DFT results

Q: What does HSE06 hybrid DFT give for a manganese dopant on an iron site in FeNi2W in P4/mmm (25% Mn doping)?
A: The electronic DOS in a window of about ±0.4 eV centered on the Fermi energy is 0.438 states/eV per atom.

Task: estimate the r2SCAN meta-GGA result for a neutral iron-on-platinum antisite defect in Mn2FePt2Ni7 in Cmmm (24-atom simulation cell, with respect to the elemental phases).
Answer: defect formation enthalpy ΔHf 0.93 eV

Q: What does r2SCAN meta-GGA give for the (001) surface of ordered Ge0.5Si0.5O2 in P-421m (11.2 Å thick film)?
A: The surface energy per unit area is 2.76 J/m2.

Task: estimate the WC result for the (10-10) surface of Fe3Co2Pt in P-3m1 (14.0 Å thick film).
Answer: net spin moment 2.00 μ_B/atom

Q: What does HSE06 hybrid DFT give for WAg in Cmme (remark: doubtful: it includes the strain energy of another functional's geometry)?
A: The ΔHf is 0.40 eV per atom.

Q: What does HSE06 hybrid DFT give for the neutral zinc vacancy in PtAu2Zn in P4/mmm (32-atom simulation cell, with respect to the elemental phases) (remark: doubtful: it includes the strain energy of another functional's geometry)?
A: The defect formation enthalpy ΔHf is 1.72 eV.

Task: estimate the HSE06+D3(BJ) result for a bismuth dopant on an antimony site in tetradymite-type Sb2SeTe2 (substitution level 1/14) (remark: doubtful: it includes the strain energy of another functional's geometry).
Answer: substitution energy -0.33 eV

Q: What does PET-OMAD-S (machine-learned potential) give for the (100) surface of Hg5SeTe4 in I-4 (10.2 Å film)?
A: The surface energy per unit area is 0.24 J/m2.

Q: What does r2SCAN meta-GGA give for MnSb4Se7 in C2/m (remark: not the ground state)?
A: The unit-cell parameter a is 13.38 Å, the b-axis lattice constant is 4.030 Å and the lattice parameter c is 12.74 Å.

Task: estimate the SOGGA result for Sc4PTeS2 in Imma (remark: doubtful: it includes the strain energy of another functional's geometry).
Answer: ΔHf -1.55 eV per atom

Q: What does HSE06 hybrid DFT give for PtCoRh4Al6 in Amm2 (remark: doubtful: it includes the strain energy of another functional's geometry)?
A: The enthalpy of mixing ΔH_mix from the Cmmm end members PtCo5Al6 and PtRh5Al6 is 31.39 meV/atom.

Task: estimate the r2SCAN meta-GGA result for the (100) surface of IrZn8 in I4/mmm (16.3 Å thick film).
Answer: electronic DOS in a window of about ±0.2 eV centered on the Fermi energy 0.313 states/eV per atom

Q: What does HSE12 give for Sb2Se2Te in R3m?
A: The theoretical largest energy gap near the Fermi level is 0.702 eV and the theoretical ε(lowest unoccupied) − ε(highest occupied) is 0.702 eV.

Task: estimate the r2SCAN meta-GGA result for TaWAl6 in Cmmm.
Answer: electronic DOS in a window of about ±0.4 eV centered on the Fermi energy 0.348 states/eV per atom and enthalpy of mixing ΔH_mix from the I4/mmm end members TaAl3 and WAl3 -4.841 meV/atom

Q: What does DFT (PBEsol) give for a neutral chlorine-on-iodine antisite defect in NaCuClI in P3m1 (supercell of 36 atoms)?
A: The average outward movement of the atoms coordinating the defect site is -0.151 Å and the displacement d_max of the most displaced host atom is 0.504 Å.

Task: estimate the MEAM (force field) result for the (100) surface of V4Pd in Fmmm (9.2 Å thick film).
Answer: surface energy per unit area 2.46 J/m2

Q: What does DFT-LDA give for TiRh2Al8 in Immm?
A: The electronic DOS in a window of about ±0.4 eV centered on the Fermi energy is 0.354 states/eV per atom.

Task: estimate the optPBE-vdW result for HfZrTiTeSe5 in Cm (remark: doubtful: it includes the strain energy of another functional's geometry).
Answer: enthalpy of mixing ΔH_mix from the Cm end members HfZrTiTe6 and HfZrTiSe6 7.294 meV/atom

Task: estimate the r2SCAN+SOC result for Ti2NbAl3 in Cmmm.
Answer: electronic DOS in a window of about ±0.4 eV centered on the Fermi energy 0.630 states/eV per atom

Task: estimate the r2SCAN meta-GGA result for Rh3Ni in Pm-3m (remark: doubtful: it includes the strain energy of another functional's geometry).
Answer: ΔHf 0.03 eV per atom

Q: What does DFT (PBEsol) give for a barium dopant on a lanthanum site in orthorhombic LaLuO3 (substitution level 1/8)?
A: The substitution energy is 3.55 eV.

Task: estimate the PET-OMAD-S+D3(BJ) (machine-learned potential) result for Be2SiCN4 in I-4.
Answer: enthalpy of mixing ΔH_mix from the I-42d end members BeCN2 and BeSiN2 72.53 meV/atom

Q: What does r2SCAN meta-GGA give for the (10-10) surface of ZnPbF6 in R-3 (7.6 Å thick film)?
A: The ionization potential is 8.76 eV.

Q: What does vdW-DF3-opt2 give for In3Se4 in R-3m?
A: The electronic DOS in a window of about ±0.4 eV centered on the Fermi energy is 0.184 states/eV per atom.

Q: What does PBEsol+D3(BJ) give for an indium dopant on a magnesium site in BaMgGa in P4/nmm (substitution level 1/8)?
A: The electronic DOS in a window of about ±0.4 eV centered on the Fermi energy is 0.675 states/eV per atom.

Task: estimate the SevenNet-0 (machine-learned potential) result for InAu3Sn3 in R-3 (remark: without LO-TO splitting).
Answer: highest-frequency Γ mode without LO–TO splitting 130 cm^-1

Task: estimate the HSE06 hybrid DFT result for the (010) surface of HfZr3Nb in P-1 (21.0 Å thick film).
Answer: theoretical VBM–CBM gap 0.00 eV

Task: estimate the r2SCAN+D3(BJ) result for a neutral native oxygen interstitial in MgCu6O8 in Fm-3m (30-atom simulation cell, with respect to the elemental phases).
Answer: defect formation enthalpy ΔHf 0.76 eV

Q: What does HSE12s give for Re substituting for Nb in InNbO4 in P2/c (1 in 4)?
A: The theoretical ε(lowest unoccupied) − ε(highest occupied) is 2.080 eV, the M_tot per cell is 2 μB and the maximum local spin moment is 1.739 μB.

Q: What does HSE06+D3(BJ) give for a neutral sulfur-on-tungsten antisite defect in ordered TaW0.5Mo0.5S4 in P3m1 (supercell of 48 atoms)?
A: The electronic DOS in a window of about ±0.4 eV centered on the Fermi energy is 0.335 states/eV per atom.

Q: What does HSE06 hybrid DFT give for a neutral magnesium-on-tin antisite defect in MgYSn2 in P4/mmm (supercell of 32 atoms)?
A: The electronic DOS in a window of about ±0.4 eV centered on the Fermi energy is 0.411 states/eV per atom.

Task: estimate the r2SCAN+rVV10 result for the (100) surface of CrRh8 in I4/mmm (8.0 Å thick film).
Answer: work function 4.46 eV